Task: estimate the r2SCAN result for orthorhombic intermetallic TiCuAl (Amm2).
Answer: average volume per atom 14.5 Å^3/atom

Task: estimate the PBEsol result for orthorhombic intermetallic SrPdIn (Pnma).
Answer: average volume per atom 24.1 Å^3/atom